DFT results

Task: estimate the DFT (r2SCAN) result for rhombohedral Al4LaPd2Ru (R-3m) (remark: metallic, and in good metals electrons carry most of the heat).
Answer: B/G 1.69, P-wave velocity VP 5.35 km s⁻¹, sound velocity vT (shear mode) 3.08 km s⁻¹, Debye sound velocity vD 3.42 km s⁻¹, θ_Debye 389 K and minimum lattice thermal conductivity κ_min 0.94 W/(m K)

Q: What does DFT (r2SCAN) give for Sc5Rh4Sn (P4/mmm) (remark: metallic, and in good metals electrons carry most of the heat)?
A: The B/G is 2.32, the P-wave velocity VP is 5.20 km s⁻¹, the sound velocity vT (shear mode) is 2.72 km s⁻¹, the Debye sound velocity vD is 3.04 km s⁻¹, the θ_Debye is 347 K and the minimum lattice thermal conductivity κ_min is 0.87 W/(m K).

Task: estimate the DFT (r2SCAN) result for orthorhombic B2CoNb2 (Immm) (remark: metallic, and in good metals electrons carry most of the heat).
Answer: B/G 1.43, P-wave velocity VP 7.92 km s⁻¹, sound velocity vT (shear mode) 4.76 km s⁻¹, Debye sound velocity vD 5.27 km s⁻¹, θ_Debye 704 K and minimum lattice thermal conductivity κ_min 2.0 W/(m K)

Q: What does r2SCAN+rVV10 give for BaP2 (P21/c)?
A: The B/G is 1.75, the P-wave velocity VP is 4.22 km s⁻¹, the sound velocity vT (shear mode) is 2.41 km s⁻¹, the Debye sound velocity vD is 2.67 km s⁻¹, the θ_Debye is 267 K and the minimum lattice thermal conductivity κ_min is 0.56 W/(m K).

Task: estimate the DFT (r2SCAN) result for monoclinic C6HfTi5 (C2/m) (remark: metallic, and in good metals electrons carry most of the heat).
Answer: B/G 1.36, P-wave velocity VP 8.89 km s⁻¹, sound velocity vT (shear mode) 5.42 km s⁻¹, Debye sound velocity vD 5.98 km s⁻¹, θ_Debye 812 K and minimum lattice thermal conductivity κ_min 2.3 W/(m K)

Task: estimate the DFT (r2SCAN) result for Sr5Nb4O15 (P-3c1).
Answer: B/G 1.99, P-wave velocity VP 6.37 km s⁻¹, sound velocity vT (shear mode) 3.49 km s⁻¹, Debye sound velocity vD 3.89 km s⁻¹, θ_Debye 489 K and minimum lattice thermal conductivity κ_min 1.3 W/(m K)

Q: What does DFT (r2SCAN) give for elpasolite Cs2F6InK?
A: The B/G is 2.07, the P-wave velocity VP is 3.71 km s⁻¹, the sound velocity vT (shear mode) is 2.01 km s⁻¹, the Debye sound velocity vD is 2.24 km s⁻¹, the θ_Debye is 247 K and the minimum lattice thermal conductivity κ_min is 0.59 W/(m K).

Task: estimate the r2SCAN+U result for monoclinic CoO6PdY2 (P21/c).
Answer: B/G 2.70, P-wave velocity VP 6.56 km s⁻¹, sound velocity vT (shear mode) 3.27 km s⁻¹, Debye sound velocity vD 3.66 km s⁻¹, θ_Debye 484 K and minimum lattice thermal conductivity κ_min 1.4 W/(m K)